DFT results

PS [No. 14] / r2SCAN+rVV10 / bulk modulus 14 GPa
BaW6O12 [No. 148] / r2SCAN meta-GGA / density 9.92 g/cm³ / energy above competing phases 0 meV/atom / cohesive energy 6.64 eV/atom
BiSc3(BO3)4 [No. 15] / r2SCAN meta-GGA / volume 11.0 Å³/atom
RbMg2AsI2 [P-4m2] / r2SCAN+rVV10 / shear modulus 11 GPa / Young's modulus 29 GPa
Cd2TaNbO7 [Imma] / r2SCAN meta-GGA / shear modulus 90 GPa / Young's modulus 229 GPa
CuInGeSe4 [No. 82] / r2SCAN+rVV10 / shear modulus 20 GPa / Young's modulus 52 GPa
TiRu7O16 [No. 71], (1 0 0) surface / RPBE / adsorption energy of H by RPBE -1.04 eV
HgSn4Se4 [No. 12] / r2SCAN+rVV10 / volume 28.7 Å³/atom
Hf5As4 [No. 164], (01-12) surface / r2SCAN meta-GGA / surface energy 1.23 J/m2
ordered CoGa0.5Al0.5 [No. 225] / r2SCAN meta-GGA / largest atomic moment 0.69 μB / magnetisation 0.00 T / size of the spin polarisation at Fermi level 0.00 % / lead of parallel spins over the best other order -33 meV per magnetic atom
RbScZr2O2N2 [No. 186] / r2SCAN meta-GGA / net moment 0.00 μB/atom
SrCoAl4 [Pmma], (001) surface, no spin / GGA-PBEsol / work function 2.58 eV
Sc2Ta7O2 [No. 139] / r2SCAN meta-GGA / mean surface energy of the equilibrium shape 1.76 J/m² / share of the equilibrium shape on its main form of face 43 % / flatness of the equilibrium shape 1.66 / elongation of the equilibrium shape 1 / sphericity of the equilibrium shape 0.86 / formation energy of a 5 nm particle -0.827 eV per atom
LiTiO2F [No. 12] / r2SCAN+rVV10 / energy of formation -3.25 eV/atom
yttrium oxycarbonate [No. 15], (3 1 -4) surface / r2SCAN meta-GGA / surface energy 1.16 J/m2
CaRuSi [No. 129] / r2SCAN meta-GGA / energy of formation -0.72 eV/atom
MgNiPt4Zn4 [No. 2], (0 0 1) surface / PET-MAD, on structures that it relaxed and DFT didn't (remark: on the PtZn side of (001), with the saddle 0.08 eV below the gas) / barrier to splitting gaseous H2 by a learned potential, which relaxed the structures 0.00 eV
Sc3WRu4 [Im-3m], (321) surface / r2SCAN meta-GGA / surface energy 2.49 J/m2
magnesium pyrosulfate [No. 1] / r2SCAN meta-GGA / density 2.61 g/cm³ / energy above competing phases 16 meV/atom / cohesive energy 4.53 eV/atom
Al7CrTa16O48 [Cmmm] / r2SCAN meta-GGA / shear modulus 127 GPa / Young's modulus 326 GPa
ordered Cd0.5Zn0.5S [No. 115], (1 1 2) surface, sites: 1 / RPA, on RPBE's structures / adsorption energy of CO in the RPA -0.23 eV
BiTa6O10(AsO4)5 [No. 81] / r2SCAN+rVV10 / density 6.92 g/cm³ / energy above competing phases 75 meV/atom / cohesive energy 5.82 eV/atom
Cu3Ga [No. 139] / r2SCAN meta-GGA / net moment 0.00 μB/atom
lutetium hafnate [No. 8], start: r²SCAN / G₀W₀@r2SCAN / least direct gap by G0W0 from r2SCAN 5.88 eV / excess of the least direct gap over the band gap by G0W0 from r2SCAN 0.00 eV
ScCo2 [No. 194] / r2SCAN meta-GGA / density 6.55 g/cm³ / energy above competing phases -45 meV/atom / cohesive energy 4.76 eV/atom / states at Fermi level 0.83 per eV per atom
La3BiN [No. 63] / r2SCAN+rVV10 / net moment 0.00 μB/atom
titanium pyrophosphate [No. 14] / r2SCAN+rVV10 / density 2.98 g/cm³ / energy above competing phases -74 meV/atom / cohesive energy 5.90 eV/atom; vs lab value: TiP2O7 (cubic, Pa-3): density 3.106 g/cm³ (x-ray data)
YBi3O6 [No. 4] / r2SCAN meta-GGA / net moment 0.00 μB/atom
Li4Pt21Cu14 [No. 12] / r2SCAN meta-GGA / shear modulus 77 GPa / Young's modulus 204 GPa
barium monogermanide [No. 141] / r2SCAN+rVV10 / mean surface energy of the equilibrium shape 0.47 J/m² / share of the equilibrium shape on its main form of face 46 % / flatness of the equilibrium shape 1.47 / elongation of the equilibrium shape 1 / sphericity of the equilibrium shape 0.88 / formation energy of a 5 nm particle -0.556 eV per atom
α-lithium aluminate, (10-17) surface / r2SCAN meta-GGA / surface energy 1.25 J/m2
Ta6AuC4Sb [Pmmn] / r2SCAN meta-GGA / energy of formation -0.53 eV/atom